DFT results

| Compound | Symmetry | Case | Functional | Remark | Result |
|---|---|---|---|---|---|
| trigonal Hf6ON2 | #162 | (11-21) slab | r2SCAN+rVV10 | - | surface energy γ 2.07 J/m2 |
| Ba17Ca9MnO27 | P3m1 | - | PBE0 | the magnetic order is undecided | magnetic moment 0.09 μB/atom |
| triclinic Ca3ZnFe12Ti16O48 | #1 | - | r2SCAN+U | - | calculated E_gap 1.58 eV |
| In3Al5O12 | Ia-3d | - | HSE06 (on a learned potential's structures, which DFT didn't relax again where its forces were small, with any size correction from that potential's own relaxations, and in HSE06's lattice) | here with no correction for the supercell's size | O vacancy migration barrier for 3D diffusion (HSE06) 0.95 eV |
| triclinic BaGa2SiS6 | #1 | - | r2SCAN+rVV10 | - | heat of formation -1.24 eV/atom |
| L-SbOF | Pnma | - | HSE06+D3 | - | magnetic moment 0.00 μB/atom |
| orthorhombic Te2SO7 | #31 | - | derived from HSE06+D3, and from the study of self-trapping (r2SCAN+rVV10, with the carrier's self-interaction removed), with any spin-orbit correction | - | calculated bandgap with any SOC correction, minus the depth of the hole polaron level 2.79 eV |
| orthorhombic SrTa2O4 | #57 | - | HSE | - | mean atomic volume 13.2 Å^3/atom |
| Zn2SiO4 phase III | - | - | the study of doping limits (r2SCAN, against HSE06's band edges) | - | n-type Fermi-level pinning position below the conduction band edge -0.53 eV; Fermi-level limit for hole doping, measured upward from the top of the valence band 1.55 eV |
| tetragonal Y4Sn2C | #139 | (0 0 1) slab | r²SCAN | - | hydrogen adsorption energy calculated with the r²SCAN functional 0.383 eV; r2SCAN-calculated adsorption energy E_ads for CO -0.77 eV; r²SCAN adsorption energy difference ΔE_H − ΔE_CO 1.15 eV |
| hexagonal Zr6ON5 | #193 | - | r²SCAN | - | shear modulus G 122 GPa; Young's modulus 313 GPa |
| AsSe2 | C2 | (001) surface | r2SCAN+D4 | - | surface energy γ 0.14 J/m2 |
| tetragonal Ru4AlGe3 | #123 | (0 0 1) slab | r²SCAN | - | E_vac − E_F 4.60 eV |
| orthorhombic LiNiSnO4 | #74 | start: HSE06 | spin-polarised G₀W₀@HSE06 (with r2SCAN+U's spin-orbit coupling added) | - | G0W0(HSE06) quasiparticle gap including SOC 2.58 eV; conduction-band-edge exchange splitting ΔE_ex (G₀W₀/HSE06 + SOC) 0.84 eV; onset of unoccupied d states measured from E_C (G0W0+SOC, HSE06 starting point) 0.00 eV |
| Y16CoSi31 | Fmm2 | - | r²SCAN | - | calculated E_gap 0.00 eV |
| monoclinic La6Ir3Ga | #11 | (3 0 -1) slab | r²SCAN | - | surface energy γ 0.71 J/m2 |